Calculated properties

1. Pb₂Ta₂O₇ in Ima2: r2SCAN+rVV10 bulk modulus 139 GPa
2. Ta2ReGe in P4/nmm, (001) surface, slab: large: r²SCAN r²SCAN adsorption energy of H 0.05 eV
3. Rb16K15InO8Cl16 in Cm, (010) surface: r2SCAN+rVV10 E_surf 0.14 J/m²
4. MgCu₃ in R3m, (011̄2) slab: r²SCAN E_surf 1.41 J/m²
5. YZr₃N₅ in Cm: r²SCAN cell volume per atom 13.9 Å3/atom
6. RbHf₂N₃ in P3̄m1: GGA-PBEsol cell volume per atom 14.2 Å3/atom
7. TlCaPb₂SnV₃O₁₂ in P1̄, (11̄1) slab: r²SCAN E_surf 0.37 J/m²
8. Cu4CdZnGe2O8 in P2/c: r²SCAN total magnetic moment per atom 0.00 Bohr magnetons per atom
9. Sr₃La₅Al₄Hf₄O₂₄ in R3, (112̄0) slab: r²SCAN E_surf 1.27 J/m²
10. AgMg₂InS₄ in Pmn2₁: r²SCAN crystallographic density Dx 3.51 g/cm^3, decomposition energy ΔEd (compound minus competing phases) 14 meV/atom, cohesive energy per atom 3.68 eV/atom
11. PtTi4Te8 in P3m1: r²SCAN cell volume per atom 27.0 Å3/atom
12. Zr₆O in P3̄1m: r²SCAN bulk modulus 116 GPa
13. Mg₆Cd₆Sn₁₂BiP₂₃ in P1, (001) slab: r²SCAN (remark: may be polar) E_surf 0.78 J/m²
14. Pt₂GaO₆ in P4₂/mnm, (100) slab: GGA-PBEsol work function Φ 6.86 eV
15. AgGaP₂S₆ in P3̄1c: r2SCAN+rVV10 exfoliation energy (E_exf) 16.6 meV/Å²
16. AgI in Pnma: HSE06+D3 total magnetic moment per atom 0.00 Bohr magnetons per atom
17. Zn₂ScTe₄ in C2/m: r2SCAN+rVV10 maximum on-site magnetic moment 0.13 μ_B, volume magnetization μ0M 0.00 T, absolute value of the spin polarization at EF 0.00 %, lowest energy among non-FM spin configurations, referenced to FM -12 meV per magnetic atom
18. ZnScGaO4 in P2/m: HSE calculated energy gap 4.26 eV
19. ordered Hf₀.₅Ti₀.₅O₂ in Pca2₁: r²SCAN modulus of elasticity in shear 75 GPa, Young's modulus (Y) 195 GPa
20. ReMnCo₂ in Cmcm: r²SCAN enthalpy of formation -0.04 eV/atom
21. Mg₆Cr₂RhV₉O₂₄ in C2/m: r²SCAN total magnetic moment per atom 0.29 Bohr magnetons per atom
22. ordered CuSe₀.₅S₀.₅ in R3m, (0001) slab: r²SCAN E_surf 0.10 J/m²
23. TaRuTe₄ in C2/m, spin-restricted: r²SCAN crystallographic density Dx 7.94 g/cm^3, cohesive energy per atom 4.30 eV/atom, electronic DOS g(EF) 0.239 per eV per atom
24. Ba₄TcO₆ in I4/mmm: r²SCAN bulk modulus 99 GPa